We ran DFT (r2SCAN) on the (001) surface of CaB2C2 (I4/mcm) (ending in half a plane of Ca over B2C2) and found that its surface energy per unit area is 1.39 J m-2.

We ran DFT (r2SCAN) on the inverse spinel O$_4$SnZn$_2$ (101) surface (Imma) (top layer a half layer of Zn, then Zn and 4 O) and found that its surface energy per unit area is 1.18 J m-2.

We ran DFT (r2SCAN) on the Cu$_4$P$_2$SbSr (001) surface (P4/mmm) (top layer a half layer of Sr, then P) and found that its surface energy per unit area is 0.85 J m-2.

When the B$_2$O$_6$SrZr (01$\bar{1}$2) surface (R$\bar{3}$) (top layer O, then B, O, O and SrZr) is calculated with DFT (r2SCAN), the surface energy per unit area is 0.72 J m-2.